Calculated properties

Calculations on Si_B in zinc-blende boron monoarsenide (charge +1) with r²SCAN yield an on-site IFC of Si (isotropic) of 20.0 eV/Å². Calculations on MoOCl2 on β-Mo2N(001) with both Mo and N atoms in the terminating layer with r2SCAN+rVV10//rev-vdW-DF2 (remark: the same calculation in rev-vdW-DF2 missed its lab check on binding energies; some starts fell apart, so it may be short-lived) yield a ΔG_ads (harmonic approximation, 200 °C, 10 Pa) of -3.68 eV, a ΔG_ads (harmonic approximation, 300 °C, 10 Pa) of -3.38 eV and a ΔG_ads (harmonic approximation, 400 °C, 10 Pa) of -3.08 eV.